Calculated properties

Σ21 (541)[-111] symmetric tilt grain boundary in bcc Nb | r2SCAN | shortest niobium-niobium distance: 2.55 Å